DFT results

## AgLi2Pd (Fm-3m)
LDA results
lowest optical phonon at the zone centre (negative if imaginary): 128.6 cm⁻¹

## LuO3Y (R-3c)
MACE-MPA-0 (machine-learned potential) results
lowest optical phonon at the zone centre (negative if imaginary): -195.1 cm⁻¹

## antifluorite magnesium stannide
PBE+D3(BJ) results
lowest optical phonon at the zone centre (negative if imaginary): 198.0 cm⁻¹

## BaHF (barium hydride fluoride) (F-43m)
LAK results
lowest optical phonon at the zone centre (negative if imaginary): 193.5 cm⁻¹